Simulation summary

compound, space group, case, theory, average DOS within approximately ±0.4 eV of the Fermi level [states/eV per atom]
tetragonal Al7 La2 Mg1, P4̄m2, "Cd-for-Al substitution (Cd_Al) (site 1 of 5), 1 out of 28", SOGGA, 0.445
tetragonal Ge2 Pd1 Rh1 Sr1, P4/nmm, "neutral N interstitial (Nᵢ), 30-atom host supercell", SG4, 0.400